Calculations on AgSb (space group P4/mmm) with PET-OMat-S (machine-learned potential) yield a bulk modulus B0 of 64 GPa. Calculations on ScInGa2O6 (space group R3) with r²SCAN yield a bulk modulus B0 of 190 GPa. With PET-OMat-S (machine-learned potential), we obtain for GaAl3Sb2As2 (space group Amm2) a bulk modulus B0 of 55 GPa. Calculations on Al5Ga3PAs7 (space group Cm) with GFN1-xTB (tight binding) yield a bulk modulus B0 of 64 GPa. Calculations on In4GaAs5 (space group R3m) with MACE-MPA-0+D3(BJ) (machine-learned potential) yield a bulk modulus B0 of 58 GPa. With LDA, we obtain for In2Al2As2SbP (space group Pm) a bulk modulus B0 of 65 GPa. With PET-OMAD-S (machine-learned potential), we obtain for TaV2Nb3N6 (space group P-62m) a bulk modulus B0 of 304 GPa. Calculations on SnSi2Ge3 (space group Cm) with PBEsol yield a bulk modulus B0 of 71 GPa. Calculations on ordered Ga0.5Al0.5Sb (space group Cm) with MACE-MPA-0 (machine-learned potential) yield a bulk modulus B0 of 43 GPa. Calculations on Fe2PtPd (space group Pmmm) with EAM (force field) yield a bulk modulus B0 of 187 GPa. With PET-OMAD-S (machine-learned potential), we obtain for In4Ga2Al2Sb5As3 (space group Pm) a bulk modulus B0 of 49 GPa. With PBEsol, we obtain for RuCoAl2 (space group P4/mmm) a bulk modulus B0 of 204 GPa. With PBE, we obtain for CdHgSSe (space group P3m1) a bulk modulus B0 of 47 GPa. Calculations on Cd6Te3SSe2 (space group Cm) with SevenNet-l3i5 (machine-learned potential) yield a bulk modulus B0 of 39 GPa. Calculations on AlGa2BP4 (space group P-42m) with GFN1-xTB (tight binding) yield a bulk modulus B0 of 82 GPa. With PBEsol, we obtain for LuInAl2O6 (space group R3) a bulk modulus B0 of 171 GPa. Calculations on LiCd (space group P4/mmm) with LDA yield a bulk modulus B0 of 43 GPa. Calculations on CoWMo2Si8 (space group Immm) with PBEsol yield a bulk modulus B0 of 212 GPa. Calculations on Ba2MnO3 (space group C2/c) with PBE (remark: not the ground state) yield a bulk modulus B0 of 69 GPa. With PET-MAD-S 1.6 (machine-learned potential), we obtain for InAlCTe (space group R3m) a bulk modulus B0 of 56 GPa. With PET-OMat-S (machine-learned potential), we obtain for Fe2Ni2Tl2Te3S (space group C2) (remark: not the ground state) a bulk modulus B0 of 33 GPa. With PET-MAD-S 1.6 (machine-learned potential), we obtain for HfTiCSi (space group Pmc21) a bulk modulus B0 of 181 GPa. With PBE+D3, we obtain for cubic GaP a bulk modulus B0 of 76 GPa. In experiments on it, the bulk modulus is 88 GPa (zincblende). Calculations on NaLiSi4N6 (space group Cm) with PBEsol yield a bulk modulus B0 of 174 GPa.